Formula; System; Method; Remark; Barrier height from the adsorbed reactant to the transition state [eV]; Ea,rev (from separately adsorbed products) [eV]; Transition-state energy relative to that on the clean surface, both referenced to the gas phase [eV]
CH3OH* → CH3O* + H* on Mo(110) precovered with 8.0 O/nm²; supercell area of 1.12 nm²; r²SCAN+rVV10//rev-vdW-DF2; the same calculation in rev-vdW-DF2 missed its lab check on clean surfaces' barriers; 0.65; 1.99; 0.31